Simulation summary

C-doped AlSb (F-43m, 5.4×10²⁰ cm⁻³, 3.12% of Al sites substituted), regular array of uncharged dopant atoms, r2SCAN+rVV10-optimized cell of the undoped host, spin-orbit effects omitted | HSE06 on r²SCAN geometries (remark: not checked against measurements) | calculated minority-spin in-gap impurity band centroid above the valence band edge 1.10 eV | calculated lowest energy of the in-gap impurity band in the minority-spin channel with respect to the valence band edge 0.72 eV | calculated top of the minority-spin in-gap impurity band relative to the VBM 1.19 eV | electron filling of the in-gap impurity band (minority spin) 0.0 % | C character of the minority-spin in-gap impurity band 16 % | combined contribution of the sites adjacent to the C dopant to the spin-minority defect band in the gap 44 %
diamond (Fd-3m) with Al on 0.781% of the C sites (1.4×10²¹ cm⁻³), periodic array of neutral dopants, at the undoped r2SCAN lattice, no spin-orbit coupling | TASK on r²SCAN geometries (remark: not checked against measurements; its carriers are neither clearly free nor bound; the valence band edge is ill-defined) | calculated minority-spin in-gap impurity band centroid above the valence band edge 0.16 eV | calculated lowest energy of the in-gap impurity band in the minority-spin channel with respect to the valence band edge -0.02 eV | calculated top of the minority-spin in-gap impurity band relative to the VBM 0.45 eV | electron filling of the in-gap impurity band (minority spin) 71 % | Al character of the minority-spin in-gap impurity band 11 % | combined contribution of the sites adjacent to the Al dopant to the spin-minority defect band in the gap 30 %